Simulation summary

Task: estimate the rVV10 result for a sheet of HfS2 (R-3m) (3 layers).
Answer: electron effective mass 0.44 m0

Task: estimate the r2SCAN result for the (100) surface of Sr2FeMoO6 (I4/m) (5.5 Å film).
Answer: largest on-site spin moment 3.292 Bohr magnetons

Task: estimate the HSE12s result for the (0001) Li₂NiO₂ surface (P3̄m1) (t_film = 4.9 Å).
Answer: largest on-site spin moment 1.749 Bohr magnetons

Task: estimate the r2SCAN result for Ti2Ta2Zn (Fmmm).
Answer: cell volume per atom 16.9 Å³/atom

Q: What does MS2 give for ordered TiBr₂I₀.₅Cl₀.₅ (Pm)?
A: The theoretical energy gap is 0.54 eV.

Task: estimate the r2SCAN result for Na_Sr in ordered Sr₀.₂₅Ca₀.₇₅O (Pm3̄m) (1/4 substitution).
Answer: theoretical largest spacing between adjacent energy levels near the Fermi level 4.125 eV and theoretical energy gap between occupied and unoccupied states 0.000 eV

Task: estimate the PBEsol result for BiAlB2O6 (C2).
Answer: GH 17.68 GPa, E_Hill 44.42 GPa, max. Γ phonon freq. (computed cell) 1436 cm-1, Poisson's ratio from the Hill-averaged bulk and shear moduli 0.256, longitudinal sound velocity vl (polycrystalline) 3.597 km/s and aggregate shear-wave velocity VS 2.060 km/s

Q: What does AM05 give for Ag4Au4Al (Cm) (remark: doubtful: it includes the strain energy of another functional's geometry)?
A: The enthalpy of formation is -0.12 eV per atom.